Computed values

thermal ALD of HfSi on Si-terminated HfSi(210) (axes b < c < a) from HfCpCl3, then SiCl4, then H2, doses: 10 Pa for 2 s then 100 Pa for 10 s then 100 Pa for 10 s, with 5 s purges / a mean-field microkinetic model on rev-vdW-DF2 (worse than guessing on published processes) (remark: this model missed its lab check; the model has no sink for the precursor's carbon, so any that stays limits growth; some by-products' volatility is assumed; no growth of HfSi, with solid HfC favoured; that may be false, as this functional puts deposition too far uphill) / net growth per cycle of hafnium at a deposition temperature of 100 °C: 0.00 atoms/nm² / net growth per cycle of silicon at a deposition temperature of 100 °C: 0.00 atoms/nm² / net growth per cycle of hafnium at a deposition temperature of 400 °C: 0.00 atoms/nm² / net growth per cycle of silicon at a deposition temperature of 400 °C: 0.00 atoms/nm²